Calculated properties

* K2NiTe2 [Immm]: DFT-PBE computed least direct gap 0.58 eV
* silicon [P3121]: DFT-HSE06 computed least direct gap 2.11 eV [observed: Si (Fd-3m): smallest direct gap = 3.48 eV]
* GdCs5O4 [R3]: DFT-PBE computed least direct gap 0.92 eV
* Sr2PdH4 [Cmc21]: DFT-HSE06 computed least direct gap 2.23 eV
* strontium azide [I4/mcm]: DFT-HSE06 computed least direct gap 4.21 eV
* Li6AsTeI [Cmcm]: DFT-HSE06 computed least direct gap 2.57 eV
* SiC [Imm2]: DFT-PBE computed least direct gap 2.75 eV [observed: SiC (cubic, F-43m): smallest direct gap = 6.0 eV (300 K)]
* MnNaBr4 [Fdd2]: r²SCAN+U computed least direct gap 0.78 eV
* cubic sodium antimonide: DFT-HSE06 computed least direct gap 1.09 eV [observed: Na3Sb (α, P63/mmc): band gap = 1.1 eV]
* PbFCl-type praseodymium oxychloride: DFT-HSE06 (remark: 4f levels left out) computed least direct gap 5.97 eV
* Bi2YO4Br [P4/mmm]: DFT-HSE06 computed least direct gap 2.86 eV
* CaAgI3 [R-3m]: DFT-HSE06 computed least direct gap 3.23 eV